Tl3OsCl7 (No. 8) by r2SCAN+rVV10 -> mh* (18° from a) 1.6 m₀, effective hole mass along a direction tilted 18° from the normal to the a–b plane 2.9 m₀, hole effective mass along the b axis 8.3 m₀
Y3WO7 (No. 20) by r2SCAN+U -> hole effective mass along the b axis 2.8 m₀, hole eff. mass (c direction) 3.2 m₀, hole effective mass along a 6.5 m₀
CdFe2AsO4 (C2/c) by r2SCAN+U -> effective hole mass along a direction tilted 3° from the c axis 0.070 m₀, hole effective mass along the b axis 2.3 m₀, hole eff. mass (3° from bc-plane normal) 5.3 m₀
RbY(SeO4)2 (No. 164) by r²SCAN -> hole eff. mass (ab plane) 17 m₀, hole eff. mass (c direction) 14 m₀
Ag2MgTiSe4 (No. 82) by r2SCAN+rVV10 -> hole eff. mass (ab plane) 1.1 m₀, hole eff. mass (c direction) 1.4 m₀
NiCr3(OH)6Cl2 (No. 166) by r2SCAN+U -> hole eff. mass (ab plane) 18 m₀, hole eff. mass (c direction) 14 m₀
Ba3CaLa2Cu6O13 (No. 8) by r²SCAN -> hole effective mass along the b axis 0.36 m₀, hole effective mass along a 0.38 m₀
6H-TlNiF3 by r2SCAN+U -> hole eff. mass (ab plane) 3.0 m₀, hole eff. mass (c direction) 7.9 m₀
Na2SiO2(OH)2·5H2O (No. 4) by r2SCAN+rVV10 -> mh* (2° from a) 6.8 m₀, hole effective mass along the b axis 18 m₀
RbMg4Bi2As (No. 123) by r2SCAN+rVV10 -> hole eff. mass (ab plane) 0.28 m₀, hole eff. mass (c direction) 3.0 m₀
Rb2CeAc2O6 (No. 12) by r²SCAN -> mh* (17° from a) 1.1 m₀, hole effective mass along the b axis 4.9 m₀, effective hole mass along a direction tilted 17° from the normal to the a–b plane 8.3 m₀
Sr4Ti3IrO12 (P4/m) by r²SCAN -> hole eff. mass (ab plane) 3.1 m₀, hole eff. mass (c direction) 3.0 m₀
Fe2GaO4 (No. 15) by r2SCAN+U -> hole effective mass along the b axis 4.9 m₀, effective mass of holes along c* 5.6 m₀
SrCd2Br6·8H2O (No. 18) by r2SCAN+rVV10 -> hole effective mass along a 1.6 m₀, hole eff. mass (c direction) 4.9 m₀, hole effective mass along the b axis 19 m₀
RbEuBr3 (I4/mcm) by r2SCAN+rVV10 -> hole eff. mass (ab plane) 18 m₀, hole eff. mass (c direction) 25 m₀
K3Pm2DyS6 (No. 12) by r2SCAN+rVV10 -> hole effective mass along a 0.67 m₀, hole effective mass along the b axis 0.67 m₀, effective mass of holes along c* 3.5 m₀